- MnInGaAlO6 (P3m1): r2SCAN meta-GGA energy gain of the lowest magnetic state found (collinear or noncollinear) over the trial's own order 13.5 meV per magnetic atom, stabilisation energy of non-collinear magnetic order at fixed crystal structure 16.5 meV per magnetic atom, spin-spin angle θij of the nearest noncollinear pair 120 degrees, noncollinear stabilization energy relative to the most stable collinear configuration 13.5 meV per magnetic atom, noncoplanar stabilization energy relative to the most stable coplanar or collinear spin configuration 0.0 meV per magnetic atom, stabilization energy of the lowest collinear or noncollinear state relative to the ferromagnet 164 meV per magnetic atom
- copper nickel chromium oxide (CuNi2CrO6) (P1, triclinic): r2SCAN+U (remark: the magnetic order is undecided) maximum magnetic moment on an individual atom 1.68 μ_B, μ_0M_s 0.25 T, modulus of the electron spin polarization P(EF) 24 %
- aluminum molybdenum oxide (Al2MoO5) (P2_1/c, monoclinic): r2SCAN meta-GGA ΔHf -2.81 eV atom⁻¹
- Ba6Hf3TaMoTcO18 (P4mm, tetragonal): r2SCAN meta-GGA V/N 14.1 Å^3/atom
- YIn3N4 (P2/m): r2SCAN meta-GGA magnetization M 0.00 Bohr magnetons per atom
- gallium molybdenum oxide (GaMo3O6) (C2/m, monoclinic): r2SCAN meta-GGA ρ 6.36 g/cm3, formation energy with respect to competing phases 183 meV atom⁻¹, cohesive energy (E_coh) 5.45 eV atom⁻¹, electronic DOS g(EF) 0.04 per eV per atom
- gold ruthenium fluoride (AuRuF7) (P-1, triclinic): r2SCAN+rVV10 V/N 13.8 Å^3/atom
- MgFe3Cu2Al4 (P4/mmm): r2SCAN+rVV10 V/N 12.8 Å^3/atom